- amorphous InGaZnO4, Ga atom (neighbours O at 1.87, 1.88, 1.90 and 1.95 Å; nearest metal In at 3.01 Å; 2.47 Å from the defect) at interstitial H (charge +1; as a hydroxyl; nearest metals Ga at 2.5 Å, In at 2.6 Å, In at 2.8 Å, Zn at 2.8 Å and Ga at 2.8 Å): HSE06 ΔSCF on r²SCAN geometries (remark: not checked against measurements; a learned potential made the glass; without the cell's charged background, about 0.2 eV higher per unit of positive charge) gallium 2p core-level binding energy minus its mean value in the film without defects 0.69 eV